DFT results

orthorhombic InScS3 [No. 36] / r2SCAN / mean atomic volume: 24.1 Å³/atom
tetragonal TaScGe [No. 129] / PBEsol / mean atomic volume: 18.5 Å³/atom
defect chalcopyrite zinc gallium telluride / r2SCAN / mean atomic volume: 30.8 Å³/atom
Ti5O [C2/c] / r2SCAN / mean atomic volume: 14.9 Å³/atom
orthorhombic ZrGd2O5 [No. 63] / r2SCAN / mean atomic volume: 16.2 Å³/atom
tetragonal Zr3P [No. 86], treated as non-magnetic / r2SCAN / mean atomic volume: 19.7 Å³/atom
scheelite-type strontium tungstate / r2SCAN / mean atomic volume: 14.7 Å³/atom
Hf2GeP [P63/mmc] / r2SCAN / mean atomic volume: 19.1 Å³/atom
rhombohedral AlZn2Ag [No. 166] / r2SCAN+rVV10 / mean atomic volume: 15.3 Å³/atom
triclinic PdBi24As7S48 [No. 1] / r2SCAN+rVV10 / mean atomic volume: 25.6 Å³/atom
tetragonal Ir3Co [No. 139] / r2SCAN / mean atomic volume: 13.6 Å³/atom
monoclinic VIrO5 [No. 15] / r2SCANh / mean atomic volume: 13.0 Å³/atom